DFT results

Fm-3m HfC(100) on Pnma GeSe(100) by r2SCAN+rVV10 → minimum interfacial distance 2.22 Å, interface dipole Δ -0.22 eV
Pb/InAs (110) interface by r2SCAN → interfacial energy 0.50 J/m2